r²SCAN run on Hf2MoAl in Fm-3m, cubic finished: N_5d(EF) of Hf in states/(eV·Hf atom) = 0.74, N_4d(EF) of Mo in states/(eV·Mo atom) = 0.36, N_3p(EF) of Al in states/(eV·Al atom) = 0.17
r²SCAN run on ScZrSn2 in P2/c finished: N_3d(EF) of Sc in states/(eV·Sc atom) = 0.48, N_4d(EF) of Zr in states/(eV·Zr atom) = 0.44, N_5s(EF) of Sn in states/(eV·Sn atom) = 0.005, N_5p(EF) of Sn in states/(eV·Sn atom) = 0.11